We ran r²SCAN on LiRh2Al [Fm-3m] and found that its r2SCAN electron-phonon resistivity at 300 K in the lowest-resistivity direction is 5.05 μΩ cm, its r2SCAN electrical resistivity anisotropy ratio (max/min) is 1, its phonon contribution to the resistivity at 77 K (Ziman formula, r2SCAN meta-GGA) is 0.77 μΩ cm, its r2SCAN relative temperature coefficient of the electron-phonon resistivity, d(ln ρ)/dT, at 300 K is 0.37 % per K, its r2SCAN Drude scattering time τ at 300 K is 16.0 fs and its plasma energy ħω_p (r2SCAN) is 7.78 eV. We ran r²SCAN on Ti2SbP [P63/mmc] and found that its r2SCAN electron-phonon resistivity at 300 K in the lowest-resistivity direction is 27.10 μΩ cm, its r2SCAN electrical resistivity anisotropy ratio (max/min) is 1.26, its phonon contribution to the resistivity at 77 K (Ziman formula, r2SCAN meta-GGA) is 2.88 μΩ cm, its r2SCAN relative temperature coefficient of the electron-phonon resistivity, d(ln ρ)/dT, at 300 K is 0.40 % per K, its Drude relaxation time at 300 K is 30.5 fs and its plasma energy ħω_p (r2SCAN) is 2.26 eV. We ran r²SCAN on Th2SbP [R-3m] and found that its r2SCAN electron-phonon resistivity at 300 K in the lowest-resistivity direction is 28.60 μΩ cm, its r2SCAN electrical resistivity anisotropy ratio (max/min) is 3.74, its phonon contribution to the resistivity at 77 K (Ziman formula, r2SCAN meta-GGA) is 7.17 μΩ cm, its r2SCAN relative temperature coefficient of the electron-phonon resistivity, d(ln ρ)/dT, at 300 K is 0.354 % per K, its r2SCAN Drude scattering time τ at 300 K is 21.2 fs and its plasma energy ħω_p (r2SCAN) is 2.47 eV. When Th₃Al₂Si₃H [P6̄2m] is calculated with r²SCAN, the r2SCAN electron-phonon resistivity at 300 K in the lowest-resistivity direction is 35.28 μΩ cm, the r2SCAN electrical resistivity anisotropy ratio (max/min) is 1.33, the phonon contribution to the resistivity at 77 K (Ziman formula, r2SCAN meta-GGA) is 6.31 μΩ cm, the phonon-limited TCR at 300 K is 0.38 % per K, the r2SCAN Drude scattering time τ at 300 K is 11.4 fs and the plasma energy ħω_p (r2SCAN) is 3.18 eV. We ran r²SCAN on C15 MgCu₂ and found that its r2SCAN electron-phonon resistivity at 300 K in the lowest-resistivity direction is 4.67 μΩ cm, its r2SCAN electrical resistivity anisotropy ratio (max/min) is 1, its phonon contribution to the resistivity at 77 K (Ziman formula, r2SCAN meta-GGA) is 0.71 μΩ cm, its r2SCAN relative temperature coefficient of the electron-phonon resistivity, d(ln ρ)/dT, at 300 K is 0.36 % per K, its Drude relaxation time at 300 K is 17.5 fs and its plasma energy ħω_p (r2SCAN) is 7.74 eV. When YCd₃ [Fm3̄m] is calculated with r²SCAN, the r2SCAN electron-phonon resistivity at 300 K in the lowest-resistivity direction is 14.44 μΩ cm, the r2SCAN electrical resistivity anisotropy ratio (max/min) is 1, the phonon contribution to the resistivity at 77 K (Ziman formula, r2SCAN meta-GGA) is 3.11 μΩ cm, the r2SCAN relative temperature coefficient of the electron-phonon resistivity, d(ln ρ)/dT, at 300 K is 0.34 % per K, the r2SCAN Drude scattering time τ at 300 K is 11.6 fs and the plasma energy ħω_p (r2SCAN) is 5.40 eV. When LiSr₂PdH₆ [P4/mmm] is calculated with r²SCAN, the r2SCAN electron-phonon resistivity at 300 K in the lowest-resistivity direction is 44.06 μΩ cm, the r2SCAN electrical resistivity anisotropy ratio (max/min) is 2.35, the phonon contribution to the resistivity at 77 K (Ziman formula, r2SCAN meta-GGA) is 4.99 μΩ cm, the r2SCAN relative temperature coefficient of the electron-phonon resistivity, d(ln ρ)/dT, at 300 K is 0.556 % per K, the r2SCAN Drude scattering time τ at 300 K is 8.8 fs and the plasma energy ħω_p (r2SCAN) is 3.20 eV. When shandite (Ni₃Pb₂S₂) is calculated with r²SCAN, the r2SCAN electron-phonon resistivity at 300 K in the lowest-resistivity direction is 82.85 μΩ cm. We ran r²SCAN on CoNiBe2 [Fm-3m] and found that its r2SCAN electron-phonon resistivity at 300 K in the lowest-resistivity direction is 3.40 μΩ cm, its r2SCAN electrical resistivity anisotropy ratio (max/min) is 1, its phonon contribution to the resistivity at 77 K (Ziman formula, r2SCAN meta-GGA) is 0.25 μΩ cm, its phonon-limited TCR at 300 K is 0.45 % per K, its r2SCAN Drude scattering time τ at 300 K is 39.2 fs and its plasma energy ħω_p (r2SCAN) is 6.06 eV. We ran r²SCAN on Y4P3Se [Pm-3m] and found that its r2SCAN electron-phonon resistivity at 300 K in the lowest-resistivity direction is 17.73 μΩ cm, its r2SCAN electrical resistivity anisotropy ratio (max/min) is 1, its phonon contribution to the resistivity at 77 K (Ziman formula, r2SCAN meta-GGA) is 2.07 μΩ cm, its r2SCAN relative temperature coefficient of the electron-phonon resistivity, d(ln ρ)/dT, at 300 K is 0.383 % per K, its r2SCAN Drude scattering time τ at 300 K is 18.6 fs and its plasma energy ħω_p (r2SCAN) is 3.86 eV. When LiMg₂Ag [P4/mmm] is calculated with r²SCAN, the r2SCAN electron-phonon resistivity at 300 K in the lowest-resistivity direction is 5.72 μΩ cm, the r2SCAN electrical resistivity anisotropy ratio (max/min) is 1.04, the ρph(77 K) from Ziman's resistivity formula is 0.89 μΩ cm, the r2SCAN relative temperature coefficient of the electron-phonon resistivity, d(ln ρ)/dT, at 300 K is 0.37 % per K, the r2SCAN Drude scattering time τ at 300 K is 15.6 fs and the plasma energy ħω_p (r2SCAN) is 7.34 eV. When LuMgNiAl₃ [Cmcm] is calculated with r²SCAN, the r2SCAN electron-phonon resistivity at 300 K in the lowest-resistivity direction is 8.10 μΩ cm, the r2SCAN electrical resistivity anisotropy ratio (max/min) is 3.37, the ρph(77 K) from Ziman's resistivity formula is 1.93 μΩ cm, the r2SCAN relative temperature coefficient of the electron-phonon resistivity, d(ln ρ)/dT, at 300 K is 0.377 % per K, the r2SCAN Drude scattering time τ at 300 K is 16.5 fs and the plasma energy ħω_p (r2SCAN) is 4.62 eV. When NaVB₄ [P6/mmm] is calculated with r²SCAN, the r2SCAN electron-phonon resistivity at 300 K in the lowest-resistivity direction is 11.65 μΩ cm, the r2SCAN electrical resistivity anisotropy ratio (max/min) is 6.37, the phonon contribution to the resistivity at 77 K (Ziman formula, r2SCAN meta-GGA) is 0.44 μΩ cm, the phonon-limited TCR at 300 K is 0.56 % per K, the r2SCAN Drude scattering time τ at 300 K is 67.6 fs and the plasma energy ħω_p (r2SCAN) is 2.11 eV. We ran r²SCAN on HfGa₂ [Imma] and found that its r2SCAN electron-phonon resistivity at 300 K in the lowest-resistivity direction is 21.01 μΩ cm, its r2SCAN electrical resistivity anisotropy ratio (max/min) is 1.26, its phonon contribution to the resistivity at 77 K (Ziman formula, r2SCAN meta-GGA) is 3.91 μΩ cm, its r2SCAN relative temperature coefficient of the electron-phonon resistivity, d(ln ρ)/dT, at 300 K is 0.358 % per K, its r2SCAN Drude scattering time τ at 300 K is 22.0 fs and its plasma energy ħω_p (r2SCAN) is 3.11 eV. We ran r²SCAN on Cu₃Al [P6₃/mmc] and found that its r2SCAN electron-phonon resistivity at 300 K in the lowest-resistivity direction is 3.32 μΩ cm, its r2SCAN electrical resistivity anisotropy ratio (max/min) is 1.48, its phonon contribution to the resistivity at 77 K (Ziman formula, r2SCAN meta-GGA) is 0.59 μΩ cm, its r2SCAN relative temperature coefficient of the electron-phonon resistivity, d(ln ρ)/dT, at 300 K is 0.372 % per K, its r2SCAN Drude scattering time τ at 300 K is 17.0 fs and its plasma energy ħω_p (r2SCAN) is 8.23 eV. When Y₂AsTe [P6₃/mmc] is calculated with r²SCAN, the r2SCAN electron-phonon resistivity at 300 K in the lowest-resistivity direction is 19.56 μΩ cm, the r2SCAN electrical resistivity anisotropy ratio (max/min) is 8.15, the phonon contribution to the resistivity at 77 K (Ziman formula, r2SCAN meta-GGA) is 4.45 μΩ cm, the r2SCAN relative temperature coefficient of the electron-phonon resistivity, d(ln ρ)/dT, at 300 K is 0.36 % per K, the r2SCAN Drude scattering time τ at 300 K is 14.9 fs and the plasma energy ħω_p (r2SCAN) is 3.45 eV. We ran r²SCAN on Li₂AgAu [Fm3̄m] and found that its r2SCAN electron-phonon resistivity at 300 K in the lowest-resistivity direction is 8.24 μΩ cm, its r2SCAN electrical resistivity anisotropy ratio (max/min) is 1, its phonon contribution to the resistivity at 77 K (Ziman formula, r2SCAN meta-GGA) is 1.64 μΩ cm, its r2SCAN relative temperature coefficient of the electron-phonon resistivity, d(ln ρ)/dT, at 300 K is 0.361 % per K, its r2SCAN Drude scattering time τ at 300 K is 11.1 fs and its plasma energy ħω_p (r2SCAN) is 7.30 eV. When LiNiSn [P63/mmc] is calculated with r²SCAN, the r2SCAN electron-phonon resistivity at 300 K in the lowest-resistivity direction is 10.15 μΩ cm, the r2SCAN electrical resistivity anisotropy ratio (max/min) is 1.26, the phonon contribution to the resistivity at 77 K (Ziman formula, r2SCAN meta-GGA) is 2.03 μΩ cm, the r2SCAN relative temperature coefficient of the electron-phonon resistivity, d(ln ρ)/dT, at 300 K is 0.357 % per K, the r2SCAN Drude scattering time τ at 300 K is 12.1 fs and the plasma energy ħω_p (r2SCAN) is 6.08 eV. We ran r²SCAN on LuAlSi [Cmcm] and found that its r2SCAN electron-phonon resistivity at 300 K in the lowest-resistivity direction is 10.56 μΩ cm. We ran r²SCAN on rock-salt ScSb [Fm3̄m] and found that its r2SCAN electron-phonon resistivity at 300 K in the lowest-resistivity direction is 16.80 μΩ cm, its r2SCAN electrical resistivity anisotropy ratio (max/min) is 1, its phonon contribution to the resistivity at 77 K (Ziman formula, r2SCAN meta-GGA) is 2.22 μΩ cm, its r2SCAN relative temperature coefficient of the electron-phonon resistivity, d(ln ρ)/dT, at 300 K is 0.37 % per K, its r2SCAN Drude scattering time τ at 300 K is 42.0 fs and its plasma energy ħω_p (r2SCAN) is 2.63 eV. When BaGa₃Al [I4̄m2] is calculated with r²SCAN, the r2SCAN electron-phonon resistivity at 300 K in the lowest-resistivity direction is 22.11 μΩ cm, the r2SCAN electrical resistivity anisotropy ratio (max/min) is 2.83, the phonon contribution to the resistivity at 77 K (Ziman formula, r2SCAN meta-GGA) is 5.13 μΩ cm, the r2SCAN relative temperature coefficient of the electron-phonon resistivity, d(ln ρ)/dT, at 300 K is 0.355 % per K, the r2SCAN Drude scattering time τ at 300 K is 13.0 fs and the plasma energy ħω_p (r2SCAN) is 3.66 eV. When RbRhAs [P4/nmm] is calculated with r²SCAN, the r2SCAN electron-phonon resistivity at 300 K in the lowest-resistivity direction is 22.27 μΩ cm. When TiNb₂ [P3̄m1] is calculated with r²SCAN, the r2SCAN electron-phonon resistivity at 300 K in the lowest-resistivity direction is 40.75 μΩ cm, the r2SCAN electrical resistivity anisotropy ratio (max/min) is 1.62, the phonon contribution to the resistivity at 77 K (Ziman formula, r2SCAN meta-GGA) is 9.19 μΩ cm, the r2SCAN relative temperature coefficient of the electron-phonon resistivity, d(ln ρ)/dT, at 300 K is 0.357 % per K, the r2SCAN Drude scattering time τ at 300 K is 3.2 fs and the plasma energy ħω_p (r2SCAN) is 5.27 eV. When LiAl₇ [P4/mmm] is calculated with r²SCAN, the r2SCAN electron-phonon resistivity at 300 K in the lowest-resistivity direction is 3.58 μΩ cm, the r2SCAN electrical resistivity anisotropy ratio (max/min) is 3.16, the phonon contribution to the resistivity at 77 K (Ziman formula, r2SCAN meta-GGA) is 0.43 μΩ cm, the r2SCAN relative temperature coefficient of the electron-phonon resistivity, d(ln ρ)/dT, at 300 K is 0.40 % per K, the r2SCAN Drude scattering time τ at 300 K is 12.7 fs and the plasma energy ħω_p (r2SCAN) is 9.13 eV. When ScTi₂Os₃ [P4/mmm] is calculated with r²SCAN, the r2SCAN electron-phonon resistivity at 300 K in the lowest-resistivity direction is 4.89 μΩ cm, the r2SCAN electrical resistivity anisotropy ratio (max/min) is 1.33, the phonon contribution to the resistivity at 77 K (Ziman formula, r2SCAN meta-GGA) is 0.68 μΩ cm, the r2SCAN relative temperature coefficient of the electron-phonon resistivity, d(ln ρ)/dT, at 300 K is 0.38 % per K, the Drude relaxation time at 300 K is 29.4 fs and the plasma energy ħω_p (r2SCAN) is 5.59 eV. We ran r²SCAN on TiBeSi [P6₃/mmc] and found that its r2SCAN electron-phonon resistivity at 300 K in the lowest-resistivity direction is 10.57 μΩ cm, its r2SCAN electrical resistivity anisotropy ratio (max/min) is 1.42, its phonon contribution to the resistivity at 77 K (Ziman formula, r2SCAN meta-GGA) is 0.97 μΩ cm, its r2SCAN relative temperature coefficient of the electron-phonon resistivity, d(ln ρ)/dT, at 300 K is 0.436 % per K, its r2SCAN Drude scattering time τ at 300 K is 32.7 fs and its plasma energy ħω_p (r2SCAN) is 3.37 eV. When Y2PI2 [P-3m1] is calculated with r²SCAN, the r2SCAN electron-phonon resistivity at 300 K in the lowest-resistivity direction is 24.79 μΩ cm, the r2SCAN electrical resistivity anisotropy ratio (max/min) is 53.49, the phonon contribution to the resistivity at 77 K (Ziman formula, r2SCAN meta-GGA) is 5.81 μΩ cm, the r2SCAN relative temperature coefficient of the electron-phonon resistivity, d(ln ρ)/dT, at 300 K is 0.365 % per K, the r2SCAN Drude scattering time τ at 300 K is 14.5 fs and the plasma energy ħω_p (r2SCAN) is 3.02 eV. When LuCuAl [P-62m] is calculated with r²SCAN, the r2SCAN electron-phonon resistivity at 300 K in the lowest-resistivity direction is 18.51 μΩ cm. We ran r²SCAN on ZrZnGa2 [P4/mmm] and found that its r2SCAN electron-phonon resistivity at 300 K in the lowest-resistivity direction is 7.26 μΩ cm, its r2SCAN electrical resistivity anisotropy ratio (max/min) is 1.1, its phonon contribution to the resistivity at 77 K (Ziman formula, r2SCAN meta-GGA) is 1.12 μΩ cm, its r2SCAN relative temperature coefficient of the electron-phonon resistivity, d(ln ρ)/dT, at 300 K is 0.365 % per K, its r2SCAN Drude scattering time τ at 300 K is 17.3 fs and its plasma energy ħω_p (r2SCAN) is 6.06 eV. When LiMg₂Pd₂Sb₂ [P4̄m2] is calculated with r²SCAN, the r2SCAN electron-phonon resistivity at 300 K in the lowest-resistivity direction is 14.11 μΩ cm, the r2SCAN electrical resistivity anisotropy ratio (max/min) is 1.08, the phonon contribution to the resistivity at 77 K (Ziman formula, r2SCAN meta-GGA) is 2.63 μΩ cm, the r2SCAN relative temperature coefficient of the electron-phonon resistivity, d(ln ρ)/dT, at 300 K is 0.36 % per K, the Drude relaxation time at 300 K is 15.3 fs and the plasma energy ħω_p (r2SCAN) is 4.70 eV. When CaNi₂Ge₂ [I4/mmm] is calculated with r²SCAN, the r2SCAN electron-phonon resistivity at 300 K in the lowest-resistivity direction is 16.69 μΩ cm, the r2SCAN electrical resistivity anisotropy ratio (max/min) is 1.15, the phonon contribution to the resistivity at 77 K (Ziman formula, r2SCAN meta-GGA) is 3.26 μΩ cm, the phonon-limited TCR at 300 K is 0.36 % per K, the r2SCAN Drude scattering time τ at 300 K is 9.4 fs and the plasma energy ħω_p (r2SCAN) is 5.34 eV. When Ca4Cu3IrN4 [Cmmm] is calculated with r²SCAN, the r2SCAN electron-phonon resistivity at 300 K in the lowest-resistivity direction is 2.55 μΩ cm, the r2SCAN electrical resistivity anisotropy ratio (max/min) is 402.16, the phonon contribution to the resistivity at 77 K (Ziman formula, r2SCAN meta-GGA) is 0.59 μΩ cm, the r2SCAN relative temperature coefficient of the electron-phonon resistivity, d(ln ρ)/dT, at 300 K is 0.519 % per K, the r2SCAN Drude scattering time τ at 300 K is 68.7 fs and the plasma energy ħω_p (r2SCAN) is 3.07 eV.